Computed values

1. InGaZnO$_4$ in the amorphous phase, In atom (with a share of the trapped electrons; neighbours O at 2.10, 2.14 and 2.15 Å; nearest metal In at 2.87 Å; 3.4 Å from the defect) at interstitial H (charge -1; as a hydroxyl; nearest metals Ga at 2.4 Å, Ga at 2.4 Å, Zn at 2.6 Å, Zn at 3.1 Å and Zn at 3.1 Å): HSE06 on r²SCAN geometries (remark: such values missed their lab check, which had only other elements; a learned potential made the glass; metals trap two of the electrons, and in HSE06 such forms are almost never as stable as charge +1; includes a lasting rearrangement of the glass) ¹¹⁵In nuclear quadrupole coupling constant (C_Q) -228 MHz, quadrupole asymmetry parameter η 0.37
2. amorphous SiO$_2$ with 4.1 OH/nm², reaction O-H* + Ru(chd)(CO)3 → O-Ru(CO)3(chd·H)* (Ru(chd)(CO)3 = tricarbonyl(1,3-cyclohexadiene)ruthenium), 1.45 nm² supercell, gas pressure 10 Pa: transition-state theory on optB88-vdW//r²SCAN+rVV10 (remark: r2SCAN+rVV10 missed its lab check on sticking probabilities; an approximate top, which may be no true saddle; one patch of a glass that a learned potential made; the product can fall back, so it assumes a further step that takes 1 s; the slab has a lower form) log10 of the net rate per site in s⁻¹ at 150 °C, ignoring competing reactions -5.8, log10 of the net rate per site in s⁻¹ at 250 °C, ignoring competing reactions -7.6, log10 of the net rate per site in s⁻¹ at 350 °C, ignoring competing reactions -8.9, log10 of the net rate per site in s⁻¹ at 450 °C, ignoring competing reactions -9.7
3. aluminum-doped TiO$_2$ anatase (4 Al in place of titanium and 2 vacant oxygen sites in 12 formula units), SQS, no configurational averaging, zero-stress cell, space group: P1, axes: ideal anatase, a ≤ b, single domain, strain-clamped, 0 K: DFT (LDA) (remark: the same calculation in r2SCAN+rVV10 missed its lab check) dielectric constant along b between fields of ±1 MV/cm 14.6, ΔP$_b$ at 1 MV/cm (stiffer polarity) 1.20 μC cm⁻², energy storage density at 1 MV/cm along b, in the stiffer direction 0.60 J/cm³, change in polarization on applying 1 MV/cm along the softer of the ±b directions 1.21 μC cm⁻², b-axis energy storage density (ESD) at 1 MV/cm in the softer sense 0.60 J/cm³
4. CCHCHC* → CHCHC* + C* on Ru(10$\bar{1}$1): RPBE//rev-vdW-DF2 transition-state energy relative to the adsorbed reactant 1.38 eV
5. otherwise H-passivated 4H-SiC(000$\bar{1}$) surface with bilayer-high steps, reaction SiH4(g) → SiH3* + H* (dissociative adsorption) at two neighbouring atoms of a step's edge (bare Si and bare Si), periodic surface cell, 2.62 nm²: HSE06-D3(BJ)//r²SCAN+rVV10 (remark: r2SCAN+rVV10 missed its lab check on barriers; a barrierless path may exist; a spin crossing wasn't calculated; a structure isn't fully relaxed; its electronic state is in doubt) forward reaction barrier from the adsorbed state 0.00 eV, transition-state energy relative to the separated reactants -0.37 eV, max(E$_j$ − E$_i$) over all states i and later states j of the reaction path 0.00 eV
6. amorphous Al2O3 with 7.2 OH per nm², reaction C6H4N3* + H* → benzotriazole at a full inhibitor layer of benzotriazole (bound by benzotriazole + OH* → C6H4N3* + H2O; 3.6 per nm²), 1.11 nm² cell: r²SCAN+rVV10 (remark: one patch of a glass that a learned potential made; other bonds change too; the slab has a lower form) Bader atomic charge of the Al atom taking part in the reaction, at the transition state 2.59 e, Bader atomic charge of the O atom taking part in the reaction, at the transition state -1.59 e, Bader atomic charge of the H atom taking part in the reaction, at the transition state 0.60 e
7. gas-phase reaction Mo(OH)4 → Mo(OH)3 + OH: CCSD(T)//PBE0-D3(BJ) (remark: not checked against measurements) bond dissociation energy at 298 K (as an enthalpy) 345.9 kJ/mol
8. a-Si$_3$N$_4$ with 4.3 NH$_2$/nm² and 4.3 NH/nm², inhibitor layer of hexafluoroacetylacetone (enol) (bound by Hhfac + NH2* → C5HO2F6* + NH3), surface cell area 1.16 nm², 0.9 molecules nm⁻²: r²SCAN+rVV10 (remark: one patch of a glass that a learned potential made; the slab has a lower form) ⟨d(O–Si)⟩ for bonds to the surface 1.69 Å, mean charge of a molecule's largest adsorbed fragment from Bader analysis -0.94 e, dipole moment change per cell with respect to the uninhibited surface (positive end outward = positive) -0.36 e Å